Simulation summary

Al(CH3)2 adsorbed on Al-terminated θ-CuAl2(001) precovered with 2.2 acac per nm², 1.83 nm² cell, acac: acetylacetonate by rev-vdW-DF2 (remark: the surface itself rearranges; the layer has a lower arrangement that the search missed) => net Bader charge of the adsorbate 0.60 e, adsorbate-induced work function change -0.31 eV, highest harmonic vibrational frequency of the adsorbate 2998 cm^-1
pristine TiN(100), reaction Mo(NtBu)2(NMe2)2 → Mo(NtBu)2(NMe2)* + NMe2* (Mo(NtBu)2(NMe2)2 = bis(tert-butylimido)bis(dimethylamido)molybdenum) at a full inhibitor layer of butanal (bound by butanal → C4H7O* + ½ H2; 5.6 per nm²), A = 1.78 nm², P = 10 Pa by transition-state theory on rev-vdW-DF2//r²SCAN+rVV10 (remark: not checked against measurements; from a constrained structure, not a true saddle; its electronic state is in doubt; the inhibitors move aside, over an unknown barrier; with estimated vibrations) => Arrhenius activation energy for reaction from the adsorbed state (250 °C) 4.81 eV, log10(k/s⁻¹) from the adsorbed state at 250 °C -37.8
rutile TiO2/SiO2 (001) superlattice, 2 + 1 cation planes per period, relaxed to zero stress, P21/c, axes of the ideal rutile cell chosen so that a ≤ b by DFT (LDA) (remark: the same calculation in PBEsol on the r2SCAN+rVV10 structure missed its lab check) => optical dielectric constant along the a axis 6.11, b-axis optical permittivity 6.10, c-axis electronic dielectric constant 7.15
NH3(ads) → NH2(ads) + H(ads) on acetylacetonate-covered Rh(111) (1.9 ligands/nm²), 1.57 nm² cell, acac: acetylacetonate by r²SCAN+rVV10//rev-vdW-DF2 (remark: the same calculation in rev-vdW-DF2 missed its lab check on clean surfaces' barriers; the slab's lower magnetic state isn't used; the clean surface's cell may differ in width) => ΔE_a,app (covered − clean), with gas-phase reference states 0.05 eV
beta-Si3N4 (P63/m), Ga on Si's site, in its lowest form at each charge by DFT-HSE06 (remark: not checked against measurements) => shift of the defect formation energy on -1.5% hydrostatic volume change, q = -1, Fermi level pinned at the valence band maximum 162 meV, shift of the defect formation energy on +1.5% hydrostatic volume change, q = -1, Fermi level pinned at the valence band maximum -160 meV, formation enthalpy change of the defect in charge state -1 with -2% equibiaxial strain in the (001) plane, Fermi energy at the valence-band edge 294 meV, formation enthalpy change of the defect in charge state -1 with +2% equibiaxial strain in the (001) plane, Fermi energy at the valence-band edge -308 meV, strain-induced shift in formation energy for the lowest-energy defect orientation, uniaxial stress along [100], -1% strain, q = -1, E_F = E_VBM 19 meV, strain-induced shift in formation energy for the lowest-energy defect orientation, uniaxial stress along [100], +1% strain, q = -1, E_F = E_VBM -58 meV
low-density amorphous structure of InGaZnO4 at 4.75 grams per cubic centimetre, O atom (bonded to 2 Ga and 1 Zn; 3.74 Å from the defect) at interstitial H (charge -1; as a hydroxyl; nearest metals Zn at 2.5 Å, In at 2.7 Å, In at 2.7 Å, Ga at 2.9 Å and Ga at 3.6 Å) by LAK on r²SCAN geometries (remark: such values missed their lab check; a learned potential made the glass; it may ionize in a larger cell; metals trap two of the electrons, and in HSE06 such forms are almost never as stable as charge +1) => ¹⁷O quadrupolar coupling constant C_Q 3.78 MHz
CH3C(CH3)N* → CH3C(CH2)N* + H* on the Si-terminated CoSi2(111) surface by r²SCAN+rVV10//rev-vdW-DF2 (remark: the same calculation in rev-vdW-DF2 missed its lab check) => activation barrier relative to the adsorbed reactant 1.44 eV
m-phase Hf0.5Zr0.5O2 (P21/c) with a silicon content of 6.25% of all cations, in-plane lattice fixed to the polar phase's (001) plane at +1% biaxial strain, most stable orientation of this phase, one Hf15Zr15Si2O64 special quasirandom structure by r²SCAN+rVV10 (remark: not checked against measurements) => short lattice constant of the pseudocubic cell 5.073 angstrom, pseudocubic lattice parameter b_pc, with a_pc ≤ b_pc ≤ c_pc 5.140 angstrom, longest edge of the pseudocubic cell 5.347 angstrom
insizwaite (PtBi2), cell and coordinates from the r²SCAN meta-GGA by LAK + Boltzmann transport with a constant mean free path (remark: the same calculation in r2SCAN missed its lab check; without dispersion, so weakly bound layers or chains may lie too far apart; the mean Hall coefficient's sign depends on the scattering that is assumed) => ordinary Hall coefficient for ω_cτ ≪ 1 at 295 K (R_H < 0 for electrons) 6.18 ×10⁻¹⁰ m³/C
gas-phase reaction Si(NMe2)3(NEt2) → SiH(NMe2)3 + EtN=CHMe by CCSD(T)//PBE0-D3(BJ) (remark: not checked against measurements) => molar enthalpy of reaction, Δ_rH_m, at 298 K 142.1 kJ/mol
2H-AlN, Al vacancy paired with a Si atom occupying an Al lattice site, charge-state-specific ground-state geometry by DFT-r2SCAN (remark: not checked against measurements) => relaxation volume for q = -1, E_F at the VBM 0.6 Å^3, trace of the relaxation volume tensor for q = -1, E_F at the CBM -6.2 Å^3, formation energy shift per percent of tensile biaxial (001) strain, q = -1, at E_F = E_V -132 meV/%, lowest slope of formation energy vs. tensile strain among defect orientations, uniaxial stress along [100], charge -1, Fermi level at the valence band maximum -70 meV/%, strain coefficient of the formation energy (tension positive) for uniaxial loading along [100] with free lateral relaxation, most positive over orientations, charge -1, Fermi level at E_V -18 meV/%
reactant complex of the gas-phase oxidative addition Ir(acac) + H2O → IrH(acac)(OH), singlet; acac: acetylacetonate by PBE0-D3(BJ)//ωB97X-D3(BJ) (remark: not checked against measurements) => enthalpy change from the free reactants at 298 K -105.2 kJ/mol
MoSi2 (I4/mmm), free-standing 0.39 nm thick (001) film, 3 atomic layers, both faces Si-terminated and cut 1.29 Å above the next Mo layer by RPBE on rescaled r²SCAN geometries (remark: the relaxation wasn't fully converged; functionals differ widely on its moments) => max. site magnetic moment 0.13 μ_B, algebraically smallest magnetic moment on any atom (largest moment defined as positive) 0.03 μ_B, sum of local magnetic moments per 3-atom cell 0.19 μ_B
gas-phase reaction Nb(OEt)5 → NbH(OEt)4 + MeCHO by PBE0-D3(BJ) (remark: not checked against measurements) => molar enthalpy of reaction, Δ_rH_m, at 298 K 187.5 kJ/mol, reaction entropy change at 298 K, 1 bar 182 J/(mol K)
Zn (single atom) / free-standing 1L h-BN with divacancy by HSE06+rVV10 on r²SCAN+rVV10 geometries (remark: the same calculation in r2SCAN+rVV10 missed its lab check) => binding energy at the most stable site, relative to the free atom (positive = bound) 5.58 eV, lowest-energy-site energy with respect to an adatom on the pristine monolayer -5.44 eV
gas-phase dissociative ionization e⁻ + SbH2(OEt) → SbH2 + OEt⁺ (rearranged) + 2 e⁻ by ωB97M-V//ωB97X-D3(BJ) (remark: not checked against measurements) => E_th (thermochemical, 0 K) 8.93 eV
gas-phase reaction SiH2Me2 → SiHMe2 + H by PBE0-D3(BJ) => Si-H bond distance to the departing ligand in the reactant complex 1.491 angstrom, overall Wiberg-Mayer bond order between the leaving ligand and the rest of the complex 0.94, relaxed bond force constant k_relaxed for the bond that dissociates 275 N/m, QTAIM charge of the leaving ligand in the reactant -0.69 e, electronic dissociation energy to unrelaxed fragments 389 kJ/mol
gaseous Sn(OMe)2⁺, doublet, rearranged, cation of: dimethoxotin by ωB97X-D3(BJ) => zero-point vibrational energy 2.218 eV
alpha-Al2O3, K atom occupying an Al lattice site, charge state -2, off-center K, free-carrier scattering neglected, defect concentration 1×10²⁰ cm⁻³ by HSE06 (partly with r²SCAN force constants) + T-matrix and Boltzmann transport (remark: the same calculation in r2SCAN missed its lab check on dopants that give free carriers; the defect's scattering is probably a little low) => phonon thermal conductivity normal to the c-axis at 300 K 28.0 W/(m·K), κ_L ∥ c at 300 K 28.7 W/(m·K)
extra Sr atom in organosilicate glass (SiCOH) whose bridges are one-quarter CH2, charge state 0, averaged over the lowest-energy site in each cell by DFT-r2SCAN (remark: the glass is a bond-switching model) => Q_B(Sr) 1.63 e, total magnetization 0 μ_B
4H-SiC, Pb atom occupying a Si lattice site, 4H polytype, Si(h) site, q = 0, defect concentration 1×10²⁰ cm⁻³ by HSE06 (partly with r²SCAN force constants) + T-matrix and Boltzmann transport (remark: the same calculation in r2SCAN missed its lab check; from a small supercell, whose images affect the defect strongly) => mean rate of pure mass-difference scattering of phonons by defects at 2 THz 5.0 ns⁻¹, mean rate of pure mass-difference scattering of phonons by defects at 3 THz 72 ns⁻¹, mean rate of pure mass-difference scattering of phonons by defects at 4 THz 870 ns⁻¹, mean rate of pure mass-difference scattering of phonons by defects at 6 THz 130 ns⁻¹, mean rate of pure mass-difference scattering of phonons by defects at 8 THz 62 ns⁻¹, mean rate of pure mass-difference scattering of phonons by defects at 12 THz 70 ns⁻¹
diamond cubic Si, interstitial Rh, charge-state-specific ground-state geometry by DFT-HSE06 (remark: a charge isn't stable at this strain) => change in defect formation energy at -2% biaxial strain in the (001) plane, most favorable orientation, charge state +1, Fermi level at the VBM 169 meV, change in defect formation energy at +2% biaxial strain in the (001) plane, most favorable orientation, charge state +1, Fermi level at the VBM 88 meV
amorphous In-Ga-Zn-O (In:Ga:Zn = 2:1:3), O atom (bonded to 1 Ga and 2 Zn; 3.12 Å from the defect) at an O vacancy (charge 0; the missing O was bonded to 2 In, 1 Ga and 1 Zn; nearest metals In at 1.9 Å, In at 2.2 Å, Ga at 2.4 Å, Zn at 3.0 Å and Zn at 3.4 Å) by DFT-r2SCAN (remark: not checked against measurements; a learned potential made the glass; includes a lasting rearrangement of the glass; with the core hole its sign may differ) => initial-state O 1s core-level shift (CLS) from the mean O binding energy in the defect-free film 0.10 eV, initial-state O 1s core-level shift (CLS) from the same atom's binding energy in the pristine structure -0.08 eV
gaseous NbCl5(CO), name: carbonylpentachloroniobium by binary-encounter-Bethe (BEB) theory on Hartree-Fock orbitals with an ωB97M-V threshold (remark: not checked against measurements; Hartree-Fock's electronic state may differ from DFT's) => total cross section for ionization by electron impact at 12 eV 0.126 Å², total cross section for ionization by electron impact at 15 eV 1.65 Å², total cross section for ionization by electron impact at 20 eV 6.43 Å², total cross section for ionization by electron impact at 30 eV 13.3 Å², total cross section for ionization by electron impact at 50 eV 19.1 Å², total cross section for ionization by electron impact at 70 eV 20.4 Å²
dissociation of an isolated Pd(allyl) molecule into atomic palladium and an allyl radical by ωB97M-V//ωB97X-D3(BJ) (remark: not checked against measurements) => BDE(0 K) 1.46 eV
dissociation of adsorbed SiH2F into adsorbed SiHF and H on Mo(321) by RPBE//rev-vdW-DF2 => activation barrier relative to the adsorbed reactant 0.06 eV
zincblende BP (F-43m, no. 216), F atom occupying a P lattice site, 1×10²⁰ cm⁻³ neutral defects, F displaced from the lattice site after relaxation by HSE06 (partly with r²SCAN force constants) + T-matrix and Boltzmann transport (remark: the same calculation in r2SCAN missed its lab check; from a small supercell, whose images affect the defect strongly) => decrease in the lattice contribution to the thermal conductivity at 300 K 74 %, 1/κ_defective − 1/κ_pristine at 300 K 5.2 m K/kW
gas-phase reaction SnCl3(NiPr2) → SnCl3 + NiPr2 by ωB97M-V//PBE0-D3(BJ) (remark: not checked against measurements) => ΔH_diss(298 K) of the bond 247.1 kJ/mol, reaction Gibbs energy, Δ_rG, at T = 298 K and p = 1 bar 189 kJ/mol, reaction Gibbs energy, Δ_rG, at T = 500 K and p = 1 bar 147 kJ/mol, reaction Gibbs energy, Δ_rG, at T = 700 K and p = 1 bar 107 kJ/mol
amorphous In-Ga-Zn-O (In:Ga:Zn = 3:1:2), O atom (bonded to 1 In, 1 Ga and 2 Zn; 3.79 Å from the defect) at an O vacancy holding one H (charge -1; as H on metal; the missing O was bonded to 2 In, 1 Ga and 1 Zn; nearest metals Zn at 1.9 Å, Ga at 2.0 Å, In at 2.1 Å, In at 2.4 Å and Ga at 3.4 Å) by HSE06 on r²SCAN geometries (remark: such values missed their lab check; a learned potential made the glass; it may ionize in a larger cell; metals trap two of the electrons, and in HSE06 such forms are almost never as stable as charge +1) => ¹⁷O quadrupolar coupling constant C_Q 2.51 MHz
BiAlO3 with the defect pyrochlore structure, under stress-free conditions by r²SCAN+rVV10 (remark: not checked against measurements; the defect-pyrochlore cell's phonons weren't tested) => total energy with respect to the perovskite phase 550.4 meV per formula unit
h-BN, Ce atom occupying a B lattice site by DD-RSH-CAM (remark: not checked against measurements) => zero-phonon line for electron capture in charge state +1 4.04 eV, d_FC (electron capture, initial charge state +1) 0.75 eV, ⟨ħω⟩ (e⁻ capture, initial q = +1) 110 meV, Huang–Rhys factor S (lower bound, electron capture, q = +1) 6.8, classical barrier for electron capture by multiphonon emission at a center of charge +1 3.62 eV, emission peak energy for radiative electron capture in charge state +1 3.29 eV
zinc-blende InP (F-43m), interstitial H, in its lowest form at each charge by DFT-r2SCAN (remark: one charge would lose its carrier to a band) => (+/-) thermodynamic transition level above the valence band edge 1.03 eV, linear pressure coefficient of ε(+1/-1) − E_VBM -42 meV/GPa, shift per unit pressure of the (+1/-1) trap depth measured from the conduction band edge, E_C − E_T 127 meV/GPa